DFT results

Experimentally, Zn3As2 (phase not stated) has a formation enthalpy of -133.9 kJ/mol (298 K). Zn3As2 (Cmmm) was studied in DFT-r2SCAN, where its energy of formation equals -0.18 eV per atom. Within r2SCAN+rVV10, Tm3As2S3 (Amm2, no. 38) is found to have an energy of formation of -1.92 eV per atom. Within r2SCAN+D4, Sc3C2 (P-3m1, no. 164) is found to have an energy of formation of -0.61 eV per atom. Mn9As3Te4 (I-4m2, no. 119) was studied in DFT-r2SCAN, where its energy of formation equals -0.47 eV per atom.